Simulation summary

Formula  Functional  Remark  ETS − EIS, with the adsorbed reactant as initial state [eV]
decomposition of adsorbed Mo(NH)Br4 to adsorbed MoBr4 and NH over the Mo/N-terminated (001) surface of β-Mo2N  r²SCAN+rVV10//rev-vdW-DF2  the same calculation in rev-vdW-DF2 missed its lab check; further bonds break past the saddle  1.02